| crystal | space group | method | result |
|---|---|---|---|
| magnesium telluromolybdate (MgMoTeO6) | P21212 | PBE | calculated least direct gap 3.22 eV |
| Na3Ni2O4I | P21/m | r2SCAN | density 4.36 g/cm³; energy above competing phases 121 meV/atom; cohesive energy 3.81 eV/atom |